Computed values

rev-vdW-DF2//r2SCAN+rVV10 run on amorphous WO3 with 4.1 OH per nm² (a model of tungsten's native oxide), reaction [C4H12NSi]H* + MoO2Cl2 → [C4H12NSi]MoO2Cl* + HCl at a full inhibitor layer of bis(dimethylamino)dimethylsilane (bound by SiMe2(NMe2)2 + 2 H* → SiC4H13N* + C2H7N; 2.0 per nm²), 1.46 nm² cell (remark: not checked against measurements; from a constrained structure, not a true saddle; one patch of a glass that a learned potential made; other bonds change too; the reference layer relaxed to a lower form) finished: transition-state level, with the zero of energy at the separated reactants = 0.11 eV, activation barrier relative to the adsorbed state = 0.83 eV
r2SCAN+rVV10//rev-vdW-DF2 run on loss of one O atom from adsorbed WO₂ to the W(110) surface, leaving WO* and O* (remark: this method puts whole depositions too far uphill) finished: ΔrE for separately adsorbed species = 0.16 eV
rev-vdW-DF2 run on solid C2H10BN (SMILES [BH3-][NH+](C)C), molecular solid, space group: P21/c, formula units per primitive cell: 4 (remark: this method missed its lab check on differences between like compounds; probably too high, as the crystal has no thermal expansion or disorder) finished: ΔS_sub(298 K, 1 bar) = 171 J/(mol K)
r2SCAN-D4//ωB97X-D3(BJ) run on gas-phase dissociative electron attachment e⁻ + (SiMe2OMe)2O → (CH3)2SiOSi(CH3)2OCH3⁻ + OCH3, parent molecule: 1,3-dimethoxytetramethyldisiloxane (remark: not checked against measurements) finished: reaction threshold energy from thermochemistry at 0 K = 3.93 eV
r2SCAN ΔSCF run on cubic diamond (C), C interstitial, charge -2, atom: C with 4 C at 1.33 to 1.60 Å, part of the defect (remark: such values missed their lab check) finished: ΔBE(C 1s) vs. defect-free bulk = -4.03 eV, initial-state contribution to the C 1s core-level shift relative to the perfect crystal = -3.96 eV, ΔEB(C 1s) due to final-state effects (vs. the pristine host) = -0.07 eV
r2SCAN+rVV10 run on otherwise clean Ge(001)-2×1, reaction SiH2Cl* → SiH2* + Cl* (decomposition of an adsorbed fragment; the group's Cl moves to a surface Ge atom that is bonded to its site, and its Si atom bonds to a surface Ge atom that is bonded to its site) at neighbouring atoms of two dimers in one row (Ge-SiH2Cl and Ge-Cl), 2.56 nm² cell finished: Cl-Ge internuclear distance across the new bond in the optimized product structure = 2.22 Å, Si-Ge internuclear distance across the new bond in the optimized product structure = 2.41 Å
RPBE//rev-vdW-DF2 run on *MoCl₅ → *MoCl₄ + *Cl on C₂H₅*-precovered Mo(110), 3.6 C₂H₅* nm⁻², supercell area of 1.12 nm² (remark: the clean surface's value is doubtful; only an estimate, as no saddle converged; further bonds break past the saddle) finished: transition-state energy relative to that on the clean surface, both referenced to the gas phase = 1.40 eV
RPBE//r2SCAN+rVV10 run on restructured fluorinated (10-10)-oriented wurtzite ZnO surface with F, after exchanging 1.5 × 10¹⁴ O atoms/cm² for 2 F apiece, reaction O(surface) + 2 HF(g) → 2 F(surface) + H2O(g), 1.34 nm² supercell (remark: not checked against measurements; a rebuilt layer, which a real surface needn't reach) finished: average ΔE of reaction over the coverage range from zero to the present coverage = -0.99 eV, average reaction energy from 0.7 per nm² to this coverage = -1.36 eV